orthorhombic Mn3Co4Al (Cmmm), +0.75% isotropic strain within the (001) plane | DFT-r2SCAN | net magnetic moment μ 1.5 μB per atom
rhombohedral LaRu2FeO6 (R3) | OFR2 | net magnetic moment μ 0.5 μB per atom